First-principles data

Calculations on the aqueous cleavage of the Si-C bond of Si(OH)2F-CH2SiH3 (a cluster model of SiC or SiCO) by HF (3 further explicit waters, etchant at 1 mol/L, direct path with no adduct) with PBE0-D3(BJ)/SMD//B3LYP-D4 (remark: this method missed its lab check) yield a Gibbs energy barrier at 25 °C (largest rise from the reactants or any minimum reached first) of 155.4 kJ/mol and a log10 of the Eyring rate per bond in s⁻¹ (25 °C, 1 mol/L of etchant) of -14.4. With r2SCAN-D4/SMD//B3LYP-D4, we obtain for the aqueous cleavage of the In-P bond of In(OH)2(H2O)-PH2 (a cluster model of InP) by HF (3 further explicit waters, etchant at 1 mol/L, a path on which the metal first binds the new group) (remark: this method missed its lab check; the metal has fewer neighbors than in many solids, so may react far more easily than its film; the metal may hold too few waters; ωB97M-V's barriers on metals are below measured ones) a Gibbs energy barrier at 25 °C (largest rise from the reactants or any minimum reached first, even off the path) of 72.8 kJ/mol and a log10 of the Eyring rate per bond in s⁻¹ (25 °C, 1 mol/L of etchant) of 0.0. Calculations on the scission of the boron–fluorine bond of the anion [B(OH)F2-F]⁻ by aqueous OH⁻ (1 M etchant, +3 explicit H2O, dissociative route) with r2SCAN-D4/SMD//B3LYP-D4 (remark: this method missed its lab check; continuum solvation is poor at so high a charge) yield a Gibbs energy barrier at 25 °C (largest rise from the reactants or any minimum reached first) of 76.6 kJ/mol and a log10 of the Eyring rate per bond in s⁻¹ (25 °C, 1 mol/L of etchant) of -0.6. With LC-ωPBE-D3(BJ)/SMD//B3LYP-D4, we obtain for the aqueous cleavage of the Y-O bond of Y(OH)2(H2O)-OSi(OH)3 (a cluster model of a silicate of Y) by acid hydrolysis with H3O⁺ (3 further explicit waters, etchant at 1 mol/L, hydrolysis) (remark: this method missed its lab check; the metal has fewer neighbors than in many solids, so may react far more easily than its film; the metal may hold too few waters; ωB97M-V's barriers on metals are below measured ones; forms with a further bridge, which can be much lower, were left out) a Gibbs energy barrier at 25 °C (largest rise from the reactants or any minimum reached first) of 34.3 kJ/mol and a log10 of the Eyring rate per bond in s⁻¹ (25 °C, 1 mol/L of etchant) of 6.8.